## α-cristobalite SiO2(101) with 4.9 single silanols per nm², band of the O-H stretch of weakly hydrogen-bonded OH bonded to Si (the 3rd highest in wavenumber of 3 such; one mode per cell) at the reacting site after the step Zr-O-H* + HfCl4 → Zr-O-HfCl3* + HCl (earlier: ZrCl4 binds at O-H and loses Cl as HCl, then H2O replaces the grafted group's Cl with OH, releasing HCl (three times)), 1.6 nm² cell
rev-vdW-DF2 results
remark: such values missed their lab check in r2SCAN+rVV10; the product may have lower forms
band position (harmonic approximation): 3480 1/cm

## β-Si$_{3}$N$_{4}$(0001) with 6.0 NH$_{2}$/nm² and 6.0 NH/nm², band of the antisymmetric Si-N stretch of N bonded to Hf and two Si (one mode per cell) at the reacting site after the step N-HfCl3* + N2H4 → N-HfCl2(NHNH2)* + HCl (earlier: HfCl4 binds at N-H and loses Cl as HCl), 1.5 nm² cell
r²SCAN+rVV10 results
remark: such values missed their lab check in r2SCAN+rVV10; the product may have lower forms
band position (harmonic approximation): 1053 1/cm
ω$_{harm}$ (D in place of H): 1053 1/cm

## bare amorphous InGaZnO4, band of the rock of CH3 bonded to two Zn (the higher in wavenumber of 2 such; one mode per cell) at the reacting site after the step AlMe2* → AlMe* + Me* (earlier: AlMe3 monomer dissociates at its bond to Me), 1.2 nm² cell
PBEsol results
remark: such values missed their lab check in r2SCAN+rVV10; one small patch, and a learned potential made the glass; the product may have lower forms
band position (harmonic approximation): 670 1/cm

## adsorbate-free Si(001)-(2x1), band of the antisymmetric Si-C stretch of C bonded to four Si (mixed with the rock of SiH3 bonded to Si; rock of SiH2 bonded to C and Si; the lower in wavenumber of 2 such; one mode per cell) at the reacting site after the step Si2H6(g) → Si2H5* + H* (at the two atoms of one dimer (bare Si and bare C)), 2.4 nm² cell
PBEsol results
remark: the product may have lower forms; less sure, as it couples to atoms that were held
band position (harmonic approximation): 508 1/cm

## Ru(0001), with a quarter layer of O in hcp hollows (2×2), band of the antisymmetric Ru-O stretch of O bonded to In and three Ru (2 modes per cell) at the reacting site after the step InMe3 → InMe2* + Me*, 1.0 nm² cell
rev-vdW-DF2 results
remark: such values missed their lab check in r2SCAN+rVV10; the product may have lower forms
mean harmonic wavenumber weighted by IR intensity: 367 1/cm

## HfO$_{2}$($\bar{1}$11) (monoclinic, hydroxylated, terminal OH 2.3/nm², bridging OH 2.3/nm²), band of the S-O stretch of O bonded to S (one mode per cell) at the reacting site after the step OH* + MeSO3H → O3SMe* + H2O, 1.3 nm² cell
rev-vdW-DF2 results
remark: such values missed their lab check in r2SCAN+rVV10; the product may have lower forms
band position (harmonic approximation): 1203 1/cm